scalar-relativistic r²SCAN run on pair of neutral Li atoms in vacuum, most stable electronic state found finished: E_HOMO at R = 1.2 Å = -3.44 eV, E_HOMO at R = 1.3 Å = -3.29 eV, E_HOMO at R = 1.4 Å = -3.86 eV, E_HOMO at R = 1.5 Å = -3.78 eV, E_HOMO at R = 1.6 Å = -3.70 eV, E_HOMO at R = 1.8 Å = -3.57 eV